Compound  Symmetry  Theory  Result  measured
CaLu2O4  Pnma  Boltzmann equation in r2SCAN  off-diagonal fraction κOD/κL at 300 K (BTE, r2SCAN) 15.12 %; lattice thermal conductivity anisotropy ratio κ_max/κ_min at 300 K (BTE, r2SCAN) 2.54; κ_lat along the lowest-conductivity axis (T = 300 K, BTE, r²SCAN) 2.00 W m-1 K-1; ⟨Γ/ω⟩ (phonon BTE, r2SCAN, 300 K) 3.88 %; κl,avg (300 K, phonon BTE, r2SCAN) 3.03 W m-1 K-1  -
ordered ZnSe0.8S0.2  Imm2, #44  Boltzmann equation in r2SCAN+rVV10  off-diagonal fraction κOD/κL at 300 K (BTE, r2SCAN) 1.55 %; lattice thermal conductivity anisotropy ratio κ_max/κ_min at 300 K (BTE, r2SCAN) 1.17; κ_lat along the lowest-conductivity axis (T = 300 K, BTE, r²SCAN) 13.59 W m-1 K-1; ⟨Γ/ω⟩ (phonon BTE, r2SCAN, 300 K) 1.22 %; mean phonon thermal conductivity κph at 300 K calculated using r2SCAN with van der Waals corrections 14.78 W m-1 K-1  -
ordered ZnTe0.5Se0.5  R3m, #160  Boltzmann equation in r2SCAN  off-diagonal fraction κOD/κL at 300 K (BTE, r2SCAN) 0.66 %; lattice thermal conductivity anisotropy ratio κ_max/κ_min at 300 K (BTE, r2SCAN) 1.05; κ_lat along the lowest-conductivity axis (T = 300 K, BTE, r²SCAN) 10.92 W m-1 K-1; ⟨Γ/ω⟩ (phonon BTE, r2SCAN, 300 K) 1.05 %; κl,avg (300 K, phonon BTE, r2SCAN) 11.29 W m-1 K-1  -
wurtzite gallium monophosphide  P63mc, #186  Boltzmann equation in r2SCAN+rVV10  off-diagonal fraction κOD/κL at 300 K (BTE, r2SCAN) 0.05 %; lattice thermal conductivity anisotropy ratio κ_max/κ_min at 300 K (BTE, r2SCAN) 1.07; κ_lat along the lowest-conductivity axis (T = 300 K, BTE, r²SCAN) 107.61 W m-1 K-1; ⟨Γ/ω⟩ (phonon BTE, r2SCAN, 300 K) 0.51 %; κl,avg (300 K, phonon BTE, r2SCAN) 112.71 W m-1 K-1; average κ_lat (r2SCAN+vdW, 300 K, grain size 20 nm) 8.11 W m-1 K-1  GaP (F-43m): thermal conductivity 110 W/(m K) (298 K, undoped)
Ag1 Be2 Ga1 Te4  I-42m, #121  Boltzmann equation in r2SCAN+rVV10  off-diagonal fraction κOD/κL at 300 K (BTE, r2SCAN) 0.89 %; lattice thermal conductivity anisotropy ratio κ_max/κ_min at 300 K (BTE, r2SCAN) 1.26; κ_lat along the lowest-conductivity axis (T = 300 K, BTE, r²SCAN) 6.02 W m-1 K-1; ⟨Γ/ω⟩ (phonon BTE, r2SCAN, 300 K) 0.87 %; κl,avg (300 K, phonon BTE, r2SCAN) 7.07 W m-1 K-1  -
As1 Cd1 P1 Si1  I212121, #24  Boltzmann equation in r2SCAN  off-diagonal fraction κOD/κL at 300 K (BTE, r2SCAN) 0.79 %; lattice thermal conductivity anisotropy ratio κ_max/κ_min at 300 K (BTE, r2SCAN) 1.10; κ_lat along the lowest-conductivity axis (T = 300 K, BTE, r²SCAN) 8.38 W m-1 K-1; ⟨Γ/ω⟩ (phonon BTE, r2SCAN, 300 K) 1.01 %; mean phonon thermal conductivity at 300 K calculated with the r2SCAN functional 8.8 W m-1 K-1  -
In6 Se7  P21/m, #11  Boltzmann equation in r2SCAN+rVV10  off-diagonal fraction κOD/κL at 300 K (BTE, r2SCAN) 42.27 %; ⟨Γ/ω⟩ (phonon BTE, r2SCAN, 300 K) 5.65 %  -
Al3 As2 Cu1 Se2  P-4m2, #115  Boltzmann equation in r2SCAN  off-diagonal fraction κOD/κL at 300 K (BTE, r2SCAN) 0.78 %; lattice thermal conductivity anisotropy ratio κ_max/κ_min at 300 K (BTE, r2SCAN) 2.09; κ_lat along the lowest-conductivity axis (T = 300 K, BTE, r²SCAN) 5.91 W m-1 K-1; ⟨Γ/ω⟩ (phonon BTE, r2SCAN, 300 K) 1.07 %; κl,avg (300 K, phonon BTE, r2SCAN) 10.21 W m-1 K-1; average lattice thermal conductivity at 300 K for a grain size of 20 nm (r2SCAN) 2.8 W m-1 K-1  -
Ca5 N6 Si2  C2/c, #15  Boltzmann equation in r2SCAN  off-diagonal fraction κOD/κL at 300 K (BTE, r2SCAN) 25.78 %; lattice thermal conductivity anisotropy ratio κ_max/κ_min at 300 K (BTE, r2SCAN) 1.30; κ_lat along the lowest-conductivity axis (T = 300 K, BTE, r²SCAN) 2.21 W m-1 K-1; average frequency-normalised phonon broadening at 300 K at the r2SCAN level 2.6 %; κl,avg (300 K, phonon BTE, r2SCAN) 2.44 W m-1 K-1  -
Al2 Be1 S4  I-42m, #121  Boltzmann equation in r2SCAN  off-diagonal fraction κOD/κL at 300 K (BTE, r2SCAN) 0.37 %; lattice thermal conductivity anisotropy ratio κ_max/κ_min at 300 K (BTE, r2SCAN) 1.05; κ_lat along the lowest-conductivity axis (T = 300 K, BTE, r²SCAN) 26.91 W m-1 K-1; average frequency-normalised phonon broadening at 300 K at the r2SCAN level 0.5 %; mean phonon thermal conductivity at 300 K calculated with the r2SCAN functional 27.4 W m-1 K-1  -
wolframite-type ScTaO4  P2/c  Boltzmann equation in r2SCAN  off-diagonal fraction κOD/κL at 300 K (BTE, r2SCAN) 4.09 %; lattice thermal conductivity anisotropy ratio κ_max/κ_min at 300 K (BTE, r2SCAN) 1.77; κ_lat along the lowest-conductivity axis (T = 300 K, BTE, r²SCAN) 6.74 W m-1 K-1; average frequency-normalised phonon broadening at 300 K at the r2SCAN level 1.6 %; mean phonon thermal conductivity at 300 K calculated with the r2SCAN functional 9.44 W m-1 K-1  -
B4 Ho1 W1  Pbam, #55  Boltzmann equation in r2SCAN  off-diagonal fraction κOD/κL at 300 K (BTE, r2SCAN) 0.72 %; lattice thermal conductivity anisotropy ratio κ_max/κ_min at 300 K (BTE, r2SCAN) 1.37; κ_lat along the lowest-conductivity axis (T = 300 K, BTE, r²SCAN) 33.25 W m-1 K-1; ⟨Γ/ω⟩ (phonon BTE, r2SCAN, 300 K) 0.35 %; mean phonon thermal conductivity at 300 K calculated with the r2SCAN functional 38.8 W m-1 K-1  -